Calculated properties

When Tl6WO12 [R-3] is calculated with r2SCAN+rVV10, the energy of formation is -1.2 eV/atom.